Computed values

| compound | space group | system | method | result |
|---|---|---|---|---|
| CuBaSi2P3 | P21/m | point defect La_Ba, on 1 of 6 sublattice sites | PET-OMat-S+D3(BJ) (machine-learned potential) | substitution energy 0.19 eV |
| SnCu2SeTe2 | Cmc21 | - | GGA-PBEsol | density of states within about 0.4 eV of the Fermi level 0.338 states/eV per atom |
| Sn4NiLa2 | Amm2 | (010)-oriented surface, thickness t = 4.5 Å | HSE06 | calculated band gap 0.00 eV |
| B5P2AsBi2 | P1 | - | GGA-PBEsol | mean electron effective mass 0.27 electron masses |